formula & system & method & longest intra-adsorbate C-H bond length [angstrom] & intra-adsorbate C–O bond length [angstrom] & intra-adsorbate O–H bond length [angstrom] \\
\hline
MeCp-precovered Rh(111) (1.9 ligands/nm²) with adsorbed CH$_3$OH & cell cross-section 1.57 nm^2 & rev-vdW-DF2 & 1.11 & 1.43 & 0.99 \\